PBEsol+U gives Ag3LiS3SeTi (R3m, no. 160) (remark: doubtful: the cell and its end members may not have kept one structure) an alloy formation enthalpy from the P-43m parent compounds LiAg3TiSe4 and LiAg3TiS4 of -0.812 meV atom⁻¹.

DFT-r2SCAN gives AlGaMgSSeTe2 (P1, no. 1) an enthalpy of formation of -0.88 eV atom⁻¹.

In the lab, unstrained Mg2La (C15, Fd-3m) shows a band gap of 0 eV (a metal, no gap). DFT-HSE06 predicts that Mg2La (Fd-3m) (on the lattice of Mg2Y) has a computed electronic band gap of 0.00 eV.

DFT-PBEsol predicts that K3AgO2 (potassium silver oxide) (Ibam, no. 72) (remark: doubtful) has an orientationally averaged effective hole mass (harmonic average) of 5.005 m_e.